Task: estimate the BEEF-vdW on rescaled rev-vdW-DF2 geometries result for O absorbed interstitially just beneath the Ti5Si3(0001) surface with Si/Ti termination (the most weakly bound atom of an adsorbed layer of 10.4 O atoms/nm² (5 per cell), with the others left on the surface, most stable site up to 2.15 Å deep) (remark: the same calculation in rev-vdW-DF2 missed its lab check on pure metals; reference state: metastable, as a structure with one of the layer's atoms under the surface lies lower).
Answer: energy relative to the O adatom -1.66 eV

Task: estimate the rev-vdW-DF2 result for O absorbed interstitially just beneath the RuAl(110) surface with Al/Ru termination (the most weakly bound atom of an adsorbed layer of 5.3 O atoms/nm² (4 per cell), with the others left on the surface, most stable site 2.15 to 4.3 Å deep) (remark: this method missed its lab check on pure metals).
Answer: energy relative to the O adatom 2.13 eV